Computed values

| compound | space group | method | remark | energy of mixing from Fe and Mn in the Fm-3m structure [meV/atom] |
|---|---|---|---|---|
| Mn3Fe intermetallic | Pm-3m, cubic | DFT-PBEsol | doubtful | -21.94 |